Q: What does PBEsol give for hexagonal Sr6GaAs5 (P6_3/mcm)?
A: The directionally averaged hole effective mass (harmonic mean) is 0.813 m0.

Task: estimate the PBEsol result for rhombohedral NbSiC2 (R3m).
Answer: heat of formation 0.13 eV atom⁻¹

Task: estimate the SevenNet-l3i5 (machine-learned potential) result for K3Sb (P63/mmc) (+1% biaxial strain in the (0001) plane) (remark: without LO-TO splitting).
Answer: highest phonon wavenumber at q = 0 (without LO–TO splitting) 120 cm^-1

Task: estimate the PBEsol result for an atomically thin sheet of NiO (uniaxial strain of -1.2% in the sheet plane, transverse to the shortest primitive vector).
Answer: net magnetic moment μ 0.52 Bohr magnetons per atom

Q: What does rigid-ion Morse (force field) give for orthorhombic ZrGeSi2O8 (Cmm2)?
A: The lowest optical-branch frequency at the BZ center (negative for an imaginary mode) is -129.8 cm^-1.

Q: What does PBE give for tetragonal ordered PbZr0.5Ti0.5O3 (P4/mmm) (remark: doubtful)?
A: The Zr-site bond length averaged over the 6 nearest neighbours is 2.078 Å.

Task: estimate the MACE-MPA-0+D3(BJ) (machine-learned potential) result for monoclinic InCu7O4 (C2/m) (remark: without LO-TO splitting).
Answer: highest phonon wavenumber at q = 0 (without LO–TO splitting) 643 cm^-1

Task: estimate the HSE06 result for a sheet of ZnSn2O3.
Answer: theoretical VBM–CBM gap 2.97 eV

Q: What does PET-OMAD-S (machine-learned potential) give for tetragonal Y2Sc2InN5 (I4/mmm) ((001) biaxial strain, ε_∥ = -2.4%, ε_⊥ = 0)?
A: The E_strain is 20.45 meV atom⁻¹ and the average in-plane stress (σ_xx + σ_yy)/2 (tensile > 0) is -11.49 GPa.

Task: estimate the PET-OMat-S+D3(BJ) (machine-learned potential) result for trigonal ordered TiSnS3.5Se0.5 (P3m1) (uniaxially strained by -0.8% along [1-100]).
Answer: cell volume per atom 21.1 Å³/atom

Task: estimate the optB88-vdW result for trigonal Hg3STe2 (P-3m1) (remark: doubtful: it includes the strain energy of another functional's geometry).
Answer: heat of formation 0.01 eV atom⁻¹

Experimentally, SiC (4H, P63mc) has a density of 3.2 g/cm³.
Q: What does PBEsol give for SiC (P3m1)?
A: The ρ is 3.204 g/cm^3, the mean nearest-neighbour distance is 1.888 Å, the cell length a is 3.084 Å, the unit cell dimension c is 12.62 Å and the min. NN distance for Si is 1.888 Å.